Simulation summary

Q: What does PBEsol on HSE06 geometries give for the (Al_Hf + W_Hf) complex in ordered Hf₀.₅Zr₀.₅O₂ (space group Pc) (polar orthorhombic phase, Hf and Zr in alternate (001) planes, charge -2, spin 3/2, about C1 symmetry, nucleus: W with 6 O at 2.07 to 2.17 Å, part of the defect and with the most spin) (remark: transition-metal guests' couplings missed their lab check; much of the isotropic part may be the PAW potential's error; the PAW potential made test molecules' isotropic parts too large; the orbital term is left out, and may be large; the isotropic part lacks core polarization)?
A: The isotropic ¹⁸³W hyperfine coupling a is -72.6 MHz.

Q: What does HSE06 give for the (Sn_Hf + W_Hf) complex in monoclinic HfO₂ (space group P2₁/c) (charge -1, spin 1/2, about C1 symmetry, nucleus: W with 7 O at 2.03 to 2.18 Å, part of the defect and with the most spin) (remark: transition-metal guests' couplings missed their lab check; this charge is never the stable one; may be spin-contaminated; much of the isotropic part may be the PAW potential's error; the PAW potential made test molecules' isotropic parts too large; the orbital term is left out, and may be large; the isotropic part lacks core polarization; in a test radical the isotropic part was over 25% off the all-electron value)?
A: The isotropic ¹⁸³W hyperfine coupling a is -341 MHz.